Within a collision-limit estimate on CCSD(T)//PBE0-D3(BJ), the gas-phase reaction SnH2(NMe3) → SnH2 + NMe3 (remark: not checked against measurements) is found to have a log10 of an upper bound on the high-pressure rate constant in s⁻¹ (200 °C) of 5.8, a log10 of an upper bound on the high-pressure rate constant in s⁻¹ (300 °C) of 7.7 and a log10 of an upper bound on the high-pressure rate constant in s⁻¹ (400 °C) of 9.1.

rutile-structured TiO2 with Ti-site Sn substitution (7 in 8 f.u.) (one quasi-random cell, stress-free, space group Immm) was studied in r2SCAN+rVV10 (remark: not checked against measurements), where its effective coordination number of Ti equals 6, its largest displacement of Ti from its ideal site equals 0.00 Å and its largest displacement of O from its ideal site equals 0.08 Å.

polar orthorhombic (Pca21) HfO2 with In on 12.5% of the cation sites and Ta on 12.5% of the cation sites (stress-free, one quasi-random Hf24In4Ta4O64 cell, uniform polarization reversal with the polar and spacer layers swapping roles) was studied in DFT-PBEsol (remark: not checked against measurements), where its switching barrier equals 55.6 meV per formula unit, its energy of the reversed state relative to the start, with the dopants left in place equals 0.0 meV per formula unit and its spontaneous polarization (half the charge switched along c) equals 53.6 μC/cm².

Within r2SCAN on r2SCAN+rVV10 geometries, a surface Ni atom (bonded to 12 Ni; 2.0 Å below the surface's top heavy atom; one of 16 alike) of clean Ni(111) surface is found to have a Bader charge of Ni (ground state) of 0.03 e, a Bader charge of Ni (with the core hole, counting its charge) of 0.19 e, a local spin moment of Ni (ground state) of 0.76 μB and a local spin moment of Ni (with the core hole) of -0.06 μB.

Within rev-vdW-DF2, the reaction Rh(acac)3* → Rh(CH3C(O)CHC(CH2)O)(acac)2* + H* on Rh(211) (acac: acetylacetonate) (remark: this method missed its lab check) is found to have an activation barrier from the adsorbed reactant of 0.41 eV and an energy of the transition state relative to the gas-phase reactant of -2.41 eV.

The recoil ejection of F from the surface of initially bare TiN(100), then modified (N replaced by 3 F: 5.6 per nm²) (kick along the outward normal to the F atom, which has 1 F-Ti bond to the surface and lies 0.02 Å below the highest atom, 0.71 nm² cell at 0 K, one trajectory after a recoil of 8.328 eV) was studied in r2SCAN molecular dynamics (remark: the fragment may still share charge with the slab where its flight was stopped), where its rise of the F (at 54.48 fs) equals 3.53 Å and its rise of the F (at 66.41 fs) equals 4.07 Å.

Within transition-state theory on rev-vdW-DF2//r2SCAN+rVV10, the reaction SiH4(g) → SiH3* + H* (dissociative adsorption) at the two atoms of the upper terrace's last dimer (bare Si and bare Si) on clean, stepped (001) surface of silicon (2×1, SB steps, rebonded edge) (4.73 nm² cell) (remark: r2SCAN+rVV10 missed its lab check on barriers; the steps were kept buckled, though a level form with spins is lower in some methods) is found to have a log10 of the rate constant of crossing the barrier in s⁻¹ (from the adsorbed state, 800 °C) of 9.6 and a log10 of the rate constant of crossing the barrier in s⁻¹ (from the adsorbed state, 1000 °C) of 9.9.

A Ga atom (bonded to 4 O; 3.75 Å from the defect) at an O vacancy (charge +2; the missing O was bonded to 1 In, 1 Ga and 1 Zn; nearest metals Zn at 1.7 Å, In at 2.1 Å, Ga at 2.9 Å, Zn at 3.2 Å and Zn at 3.5 Å) in non-crystalline InGaZnO4 formed by cooling at 270 kelvin per picosecond was studied in HSE06 on r2SCAN geometries (remark: such values missed their lab check; a learned potential made the glass; includes a lasting rearrangement of the glass), where its quadrupole coupling C_Q of ⁷¹Ga equals 12.5 MHz.

C at the coincidence interface of Ir(111) with β-Si3N4(0001) (one solute atom per 1.60 nm², matched at 25:3 surface cells, rotated by 30°, Si3N4 strained by 3.2% and 3.2%) was studied in DFT-r2SCAN (remark: this method missed its lab check; an idealized interface, with no sites tried inside the Si3N4), where its Rice-Wang change in the work of separation per solute atom (negative if embrittling) (solute on the Ir fracture surface) equals 0.38 eV and its change in the work of separation per area (solute on the Ir fracture surface) equals 0.04 J/m².

The reaction MoO2Cl2 → MoO2Cl* + Cl* at a full inhibitor layer of butylphosphonic acid (bound by BuPO3H2 → PC4H10O3* + ½ H2; 5.9 per nm²), less one molecule per cell, on clean Mo(110) surface (1.54 nm² cell) was studied in r2SCAN+rVV10 (remark: the reference layer relaxed to a lower form), where its reacting Mo-Cl distance at the transition state (shorter of two) equals 2.52 Å, its reacting Mo-Cl distance at the transition state (longer of two) equals 2.82 Å and its reacting Mo-Mo distance at the transition state equals 2.69 Å.

gaseous Mo(acac)3 (10 Pa in 100 Pa of N2, acac: acetylacetonate) was studied in unimolecular rate theory on ωB97M(2)//PBE0-D3(BJ) (remark: the same calculation in ωB97M-V missed its lab check on main-group rates), where its log10 of an upper bound on the total one-step unimolecular decomposition rate in s⁻¹ (100 °C) equals -23.6, its log10 of an upper bound on the total one-step unimolecular decomposition rate in s⁻¹ (200 °C) equals -15.6, its log10 of an upper bound on the total one-step unimolecular decomposition rate in s⁻¹ (300 °C) equals -10.4, its log10 of an upper bound on the total one-step unimolecular decomposition rate in s⁻¹ (400 °C) equals -6.7 and its temperature at which an upper bound on the total one-step unimolecular decomposition rate reaches 0.01 s⁻¹ equals 585 °C.

Within HSE06 on r2SCAN geometries, a Ga atom (neighbours O at 1.81, 1.83, 1.85 and 2.00 Å; nearest metal Ga at 2.83 Å; 2.19 Å from the defect) at an O vacancy (charge +2; the missing O was bonded to 2 In and 1 Ga; nearest metals In at 2.1 Å, In at 2.2 Å, Ga at 2.2 Å, In at 3.2 Å and In at 3.9 Å) in amorphous 4:1:1 indium-gallium-zinc oxide (remark: such values missed their lab check; a learned potential made the glass) is found to have a quadrupole coupling C_Q of ⁷¹Ga of 32.3 MHz and a field-gradient asymmetry η of 0.49.

Within transition-state theory on optB88-vdW//r2SCAN+rVV10, the reaction C6H5S* + H2O → PhSH + OH* at a full inhibitor layer of benzenethiol (bound by PhSH + OH* → C6H5S* + H2O; 4.2 per nm²) on amorphous HfO2 film surface with an areal OH density of 6.7/nm² (1.19 nm² cell, gas at 10 Pa) (remark: r2SCAN+rVV10 missed its lab check on layers' densities and losses; a higher saddle may lie on the way; an unconfirmed saddle; one patch of a glass that a learned potential made; the loss may only thin the layer; the top comes before the co-reactant splits; with estimated vibrations) is found to have a log10 of the net rate per site in s⁻¹, ignoring competing reactions (150 °C) of -1.3, a log10 of the net rate per site in s⁻¹, ignoring competing reactions (250 °C) of -0.4, a log10 of the net rate per site in s⁻¹, ignoring competing reactions (350 °C) of 0.2 and a log10 of the net rate per site in s⁻¹, ignoring competing reactions (450 °C) of 0.7.

CO2* dissociation to CO* + O* at the (10-15) surface of ruthenium was studied in rev-vdW-DF2 (remark: this method missed its lab check), where its activation barrier from the adsorbed reactant equals 0.54 eV and its energy of the transition state relative to the gas-phase reactant equals -0.65 eV.

Within DFT-r2SCAN, polar orthorhombic (Pca21) ZrO2 with In on 6.25% of the cation sites and compensating vacancies on 1.56% of the O sites ((001) film at 0% biaxial strain, one quasi-random Zr30In2O63 cell) (remark: not checked against measurements) is found to have a mean static permittivity (at fixed strain) of 25.4, a static permittivity normal to the film (at fixed strain) of 28.1, a mean optical permittivity of 4.98, a static permittivity along the long axis a (at fixed strain) of 21.3, a static permittivity along b (at fixed strain) of 26.8 and a static permittivity along the polar axis c (at fixed strain) of 28.1.

the gas-phase reaction [Ge(OtBu)2]2 → 2 Ge(OtBu)2 was studied in ωB97M(2)//PBE0-D3(BJ) (remark: not checked against measurements), where its dissociation enthalpy at 298 K equals 100.4 kJ/mol.

aluminum-doped ZrO2 in the polar Pca2_1 phase, Al on 6.25% of cation sites with compensating V_O on 1.56% of O sites ((111) film at +2% biaxial strain, one quasi-random Zr30Al2O63 cell) was studied in DFT (LDA) (remark: not checked against measurements), where its mean static permittivity (at fixed strain) equals 29.3, its static permittivity normal to the film (at fixed strain) equals 31.5, its mean optical permittivity equals 5.35, its static permittivity along the long axis a (at fixed strain) equals 21.7, its static permittivity along b (at fixed strain) equals 30.1 and its static permittivity along the polar axis c (at fixed strain) equals 36.3.

the transition state in the aqueous cleavage of the Ge-Si bond of Ge(OSiH3)3-SiH3 (a cluster model of SiGe under its native oxide) by water (3 further explicit waters, in pure water, direct path with no adduct; at this point: Ge-O forms, Ge-Si breaks and H transfer) was studied in B3LYP-D4/C-PCM, where its Ge-Si distance (bond to the leaving group) equals 3.481 Å, its magnitude of the imaginary frequency equals 109 cm-1, its Ge-O distance (forming bond) equals 1.789 Å and its angle between the forming bond and the bond to the leaving group equals 69 degrees.

Within r2SCAN ΔSCF on r2SCAN+rVV10 geometries, an In atom (in ClIn; bonded to Cl, and to 3 Cu of the surface) of reacted InCl3 (split into ClIn (on Cu) and 2 × Cl (on Cu)) on clean Cu(111) surface (coverage 1.14 per nm²) (remark: its lab check passed, but had no case like this; its calibration, in a metal, may not carry over; other products may be lower) is found to have a core-level In 3d5/2 binding energy (from the Fermi level, calibrated to one measured line) of 444.31 eV.

Within RPBE//rev-vdW-DF2, Mo(CO)5 on the Mo/Si-terminated (110) surface of tetragonal MoSi2 (remark: the same calculation in rev-vdW-DF2 missed its lab check; a pose with a barely broken bond is lower; some starts fell apart, so it may be short-lived) is found to have a formation energy (against Mo(s), CH4(g), H2O(g) and H2(g)) of 9.16 eV.

Tetrakis(dimethylamido)molybdenum adsorbed on a-MoO3 surface (4.1 OH nm⁻²) representing the native oxide of molybdenum (1.46 nm² cell) was studied in transition-state theory on rev-vdW-DF2//r2SCAN+rVV10 (remark: not checked against measurements; one patch of a glass that a learned potential made), where its Arrhenius activation energy of molecular desorption (250 °C) equals 2.97 eV, its log10 of the rate constant of molecular desorption in s⁻¹ (150 °C) equals -15.6, its log10 of the rate constant of molecular desorption in s⁻¹ (250 °C) equals -8.9, its log10 of the rate constant of molecular desorption in s⁻¹ (350 °C) equals -4.3 and its log10 of the rate constant of molecular desorption in s⁻¹ (450 °C) equals -1.0.

the gas-phase reaction InBr3 + HF → InFBr2 + HBr was studied in ωB97M(2)//PBE0-D3(BJ) (remark: not checked against measurements), where its reaction enthalpy at 298 K equals 73.3 kJ/mol.

Within DFT-r2SCAN, 4H-SiC (P63mc) with Sb on 1.56% of the C sites (7.6×10²⁰ cm⁻³) (periodic array of neutral dopants, site beside 4 Si (hexagonal), at the undoped r2SCAN lattice, site symmetry 3m, no spin-orbit coupling) (remark: not checked against measurements; another form is close in energy, and other methods may prefer it) is found to have a band velocity relative to the undoped band's (corrected for the array's band folding, at the Fermi surface) of 0.98, a spectral weight kept by the unfolded band (at the Fermi surface) of 95 %, a share of the band on Sb (at the Fermi surface) of 3.2 % and a share of the band on the replaced atom before doping (at the Fermi surface) of 0.3 %.

the gas-phase dissociation V(O)H3⁺ (rearranged) → VH3 + O⁺ was studied in ωB97M-V//ωB97X-D3(BJ) (remark: not checked against measurements; unsure, as CCSD(T) disagrees; spin-contaminated; lacks the spin-orbit correction), where its dissociation energy at 0 K equals 12.53 eV.

Within DFT-HSE06, a pair made of a vacant O site and B replacing Si in low quartz (O2Si) (charge 0, spin 1/2, about C1 symmetry, nucleus: Si with 3 O at 1.62 to 1.63 Å, with the most spin) (remark: the isotropic part lacks core polarization) is found to have an isotropic ²⁹Si hyperfine coupling a of -1167 MHz and an axial ²⁹Si hyperfine coupling b (A∥ = a + 2b) of -57.9 MHz.

Within transition-state theory on rev-vdW-DF2//r2SCAN+rVV10, the reaction N-H* + N-SiH3* → (N)2SiH2* + H2 (later ligand exchange; following N-H* + SiH3(NiPr2) → N-SiH3* + HNiPr2; the grafted Si is bonded to one NH of the surface) on β-phase Si3N4(0001) with surface group densities of 6.0 nm⁻² (NH2) and 6.0 nm⁻² (NH) (1.50 nm² cell) (remark: r2SCAN+rVV10 missed its lab check on barriers) is found to have a log10 of the rate constant of crossing the barrier in s⁻¹ (100 °C) of -16.5, a log10 of the rate constant of crossing the barrier in s⁻¹ (200 °C) of -10.6, a log10 of the rate constant of crossing the barrier in s⁻¹ (300 °C) of -6.8 and a log10 of the rate constant of crossing the barrier in s⁻¹ (400 °C) of -4.1.

Within HSE06-D3(BJ)//r2SCAN+rVV10, the reaction Si(nPr)(OMe)3 → Si(nPr)(OMe)2* + OMe* (Si(nPr)(OMe)3 = trimethoxy(propyl)silane) on hydroxylated m-ZrO2(-111) with 4.5 bridging OH/nm² (1.33 nm² cell) (remark: r2SCAN+rVV10 missed its lab check on barriers) is found to have a transition-state energy (relative to the separated reactants) of -1.72 eV.

Within r2SCAN-D4/SMD//B3LYP-D4, the aqueous cleavage of the Si-H bond of SiH(SiH3)2-H (a cluster model of silicon) by two HF (3 further explicit waters, etchant at 1 mol/L, its parts already together, associative path) (remark: this method missed its lab check; the change with temperature is unreliable) is found to have a log10 of the Eyring rate per bond in s⁻¹ (80 °C, 1 mol/L of preassociated etchant) of -1.0.

an orthorhombic (Pca2_1) Hf0.5Zr0.5O2(111) ferroelectric capacitor with W-terminated WN(0001) electrodes at zero bias (6 cation planes thick, ordered alloy, NiAs-type WN strained to fit the film, abrupt single-domain model, polarization counted from cubic fluorite, at the interface that the polarization points away from) was studied in r2SCAN+rVV10 (remark: not checked against measurements), where its areal density of contacts from the film's Zr to the electrode's W equals 17.7 per nm², its shortest length of contacts from the film's Zr to the electrode's W equals 3.00 Å and its mean length of contacts from the film's Zr to the electrode's W equals 3.43 Å.

Within scalar-relativistic r2SCAN, an isolated pair of neutral V and Cs atoms (lowest electronic state found, the interaction energy over the bare nuclei's repulsion) (remark: not checked against measurements) is found to have a screening function (0.3 Å apart) of 0.131, a screening function (0.35 Å apart) of 0.104, a screening function (0.4 Å apart) of 0.0836, a screening function (0.45 Å apart) of 0.0682, a screening function (0.5 Å apart) of 0.0552 and a screening function (0.6 Å apart) of 0.0361.

gaseous ScI2(OH) (name: hydroxodiiodoscandium) was studied in ωB97X-D3(BJ), where its zero-point energy equals 0.385 eV, its lowest harmonic wavenumber equals 50 cm-1 and its highest harmonic wavenumber equals 3985 cm-1.

Within PBEsol + Boltzmann transport with a constant mean free path, Nb3Be2 in P4/mbm (r2SCAN structure) (remark: the same calculation in r2SCAN missed its lab check) is found to have an ordinary weak-field Hall coefficient at 295 K (negative if electron-like) (field along a) of 1.44 ×10⁻¹⁰ m³/C, an ordinary weak-field Hall coefficient at 295 K (negative if electron-like) (field along c) of 2.88 ×10⁻¹⁰ m³/C and an ordinary weak-field Hall coefficient at 295 K (negative if electron-like) (averaged over directions) of 1.92 ×10⁻¹⁰ m³/C.